gas-phase dissociative ionization e⁻ + RhCp(OH2) → Rh(OH2)⁺ + Cp + 2 e⁻
functional: B2GP-PLYP-D3(BJ)//ωB97X-D3(BJ)
remark: not checked against measurements; a structure keeps a stray imaginary mode
minimum energy thermochemically required for the reaction at 0 K: 9.72 eV

electron-impact ion-pair formation from gas-phase ZrCl3(NH2) giving ZrCl2(NH2)⁺ and Cl⁻
functional: ωB97M-V//ωB97X-D3(BJ)
remark: not checked against measurements
minimum energy thermochemically required for the reaction at 0 K: 8.51 eV

the gas-phase dissociative electron attachment e⁻ + MoCp(CO)2(NO) → MoCp(CO)2 + NO⁻
functional: PBE0-D3(BJ)//ωB97X-D3(BJ)
remark: not checked against measurements
minimum energy thermochemically required for the reaction at 0 K: 3.25 eV

electron-impact ion-pair formation from gas-phase IrO2H2 giving Ir(O)H2⁺ and O⁻
functional: PBE0-D3(BJ)//ωB97X-D3(BJ)
remark: not checked against measurements
minimum energy thermochemically required for the reaction at 0 K: 12.41 eV

gas-phase dissociative ionization e⁻ + BMe(NH3) → BMe + NH3⁺ + 2 e⁻
functional: CCSD(T)//ωB97X-D3(BJ)
remark: not checked against measurements
minimum energy thermochemically required for the reaction at 0 K: 10.41 eV

electron-impact ion-pair formation from gas-phase Ge(SiCl3)Cl3 giving Ge(SiCl3)Cl2⁺ and Cl⁻
functional: PBE0-D3(BJ)//ωB97X-D3(BJ)
remark: not checked against measurements
minimum energy thermochemically required for the reaction at 0 K: 8.02 eV

gas-phase dissociative ionization e⁻ + GeH3(OtBu) → GeH3 + OtBu⁺ (rearranged) + 2 e⁻
functional: r2SCAN-D4//ωB97X-D3(BJ)
remark: not checked against measurements
minimum energy thermochemically required for the reaction at 0 K: 9.41 eV

gas-phase ion-pair formation e⁻ + Al(acac)2 → Al(acac)⁺ + acac⁻ + e⁻, acac: acetylacetonato
functional: r2SCAN-D4//ωB97X-D3(BJ)
remark: not checked against measurements
minimum energy thermochemically required for the reaction at 0 K: 8.93 eV

the gas-phase dissociative electron attachment e⁻ + Si(nBu)Cl3 → SiCl3 + nBu⁻
functional: PBE0-D3(BJ)//ωB97X-D3(BJ)
remark: not checked against measurements
minimum energy thermochemically required for the reaction at 0 K: 3.91 eV

the gas-phase dissociative electron attachment e⁻ + AsH2(vinyl) → AsH2⁻ + C2H3
functional: CCSD(T)//ωB97X-D3(BJ)
remark: not checked against measurements
minimum energy thermochemically required for the reaction at 0 K: 1.78 eV

ionizing electron–Mn(CO)3 collision producing Mn(CO)2 + CO⁺ + 2e in the gas phase
functional: CCSD(T)//ωB97X-D3(BJ)
remark: not checked against measurements; spin-contaminated
minimum energy thermochemically required for the reaction at 0 K: 14.96 eV

electron-impact ion-pair formation from gas-phase ScCl3(C2H4) giving ScCl2(C2H4)⁺ and Cl⁻
functional: r2SCAN-D4//ωB97X-D3(BJ)
remark: not checked against measurements
minimum energy thermochemically required for the reaction at 0 K: 8.06 eV